DFT results

Q: What does PBEsol at r²SCAN's lattice give for C at the Si position complexed with interstitial Li in low quartz (SiO2) (charge +1, C2 symmetry, local vibrational mode: the 2nd highest of 3, in a phonon gap) (remark: its lab check passed, but had no case like this)?
A: The harmonic vibrational frequency is 923 cm^-1.

Task: estimate the r²SCAN+rVV10 result for the band of the symmetric C-H stretch of CH3 bonded to N (the lower in wavenumber of 2 such; 3 modes per cell) at the reacting site after the step Hf(NEtMe)4 → Hf(NEtMe)3* + NEtMe* on unpassivated Si(100) reconstructed into asymmetric dimers with p(2×2) periodicity (1.2 nm² cell) (remark: the product may have lower forms).
Answer: harmonic freq. (intensity-weighted avg.) 2937 cm^-1, anharmonic wavenumber estimated from a Morse potential 2804 cm^-1 and harmonic vibrational frequency upon H-to-D isotopic substitution 2111 cm^-1